lone Sc adatom on a suspended h-BN sheet, one layer thick, with a tetravacancy of one N and its three neighbours, its 6 edge atoms each saturated with one H by RPBE on r²SCAN+rVV10 geometries (remark: not checked against measurements; a lower state that displaces an atom of the sheet isn't counted) → out-of-plane migration barrier through the layer, starting at the deepest site 0.82 eV
one Sr atom on free-standing monolayer InSe with one Se vacancy in the upper face by r²SCAN+rVV10 (remark: not checked against measurements; leaving the opening costs more; a lower state that displaces an atom of the sheet isn't counted) → out-of-plane migration barrier through the layer, starting at the deepest site 1.40 eV
Pt on free-standing pristine 1L 1H-WSe₂ under +4% biaxial strain (tensile) by r²SCAN+rVV10 (remark: not checked against measurements; the top is a crossing of two electronic states; assumes that the spin changes freely) → out-of-plane migration barrier through the layer, starting at the deepest site 1.16 eV
one Ti atom on free-standing pristine monolayer 1H-MoS2, at 6% biaxial tension by r²SCAN+rVV10 (remark: not checked against measurements; may not be converged; the highest hop lies on one face, not in the crossing) → out-of-plane migration barrier through the layer, starting at the deepest site 1.21 eV
one Nb atom on free-standing monolayer 1H-MoTe2 with O in place of one Te of the upper face by RPBE on r²SCAN+rVV10 geometries (remark: not checked against measurements; the top is a crossing of two electronic states; assumes that the spin changes freely) → out-of-plane migration barrier through the layer, starting at the deepest site 3.73 eV
one H atom on free-standing graphene with a divacancy by HSE06-D3(BJ) on r²SCAN+rVV10 geometries (remark: r2SCAN+rVV10 missed the one such barrier measured; only between two bound sites, not for getting free; leaving the opening costs more; partly strain, at r2SCAN+rVV10's lattice constant) → crossing barrier through the membrane from the deepest minimum 0.47 eV